DFT results

When Ga on Si's site next to interstitial Fe in diamond cubic Si (Fd-3m) (charge +1, spin 2, about Cs symmetry, nucleus: Si with 4 Si at 2.35 to 2.36 Å, 4.8 Å from the atom with the most spin, mean of 2 alike) is calculated with DD-PBE0 on HSE06 geometries, the ∫(ρ↑ − ρ↓) dV over the atom's Voronoi cell is 0.037 electrons.
We ran DD-PBE0 on HSE06 geometries on a pair made of a substitutional nitrogen impurity at the oxygen site and a substitutional silicon impurity at the hafnium site in m-HfO2 (charge 0, spin 1/2, on the O site with 4 Hf at a mean 2.20 Å, about C1 symmetry, nucleus: Hf with 6 O at 2.01 to 2.30 Å and 1 N at 2.38 Å, 2.38 Å from the atom with the most spin) (remark: this charge is never the stable one) and found that its ∫(ρ↑ − ρ↓) dV over the atom's Voronoi cell is 0.001 electrons.
When Co on Si's site in 4H-SiC (P63mc) (4H polytype, charge -1, spin 2, on the hexagonal site of Si, about Cs symmetry, nucleus: Si with 4 C at 1.85 to 1.90 Å, 3.07 Å from the atom with the most spin, mean of 3 alike) is calculated with PBEsol on HSE06 geometries (remark: the ground state is unsure; not a gapped ground state in this method), the ∫(ρ↑ − ρ↓) dV over the atom's Voronoi cell is 0.029 electrons.
We ran DD-PBE0 on HSE06 geometries on O on N's site next to a vacancy of N in beta-Si3N4 (P63/m) (charge -1, spin 1/2, on the N site with 3 Si at a mean 1.73 Å and the N site with 3 Si at a mean 1.74 Å, about Cs symmetry, nucleus: Si with 4 N at 1.72 to 1.75 Å, 3.14 Å from the atom with the most spin, mean of 2 alike) and found that its ∫(ρ↑ − ρ↓) dV over the atom's Voronoi cell is 0.003 electrons.